Task: estimate the hybrid DFT (HSE06) result for germanium substituting for nitrogen in alpha-GaN (charge +1, spin 1, about C3v symmetry, nucleus: Ga with 4 N at 1.94 to 1.97 Å, 3.69 Å from the atom with the most spin, mean of 6 alike).
Answer: quadrupole coupling eQVzz/h of ⁶⁹Ga 8.16 MHz, field-gradient asymmetry η 0.17, net spin on the atom (in its Voronoi cell) -0.001 electrons and net p spin on the atom (in its PAW sphere) -0.001 electrons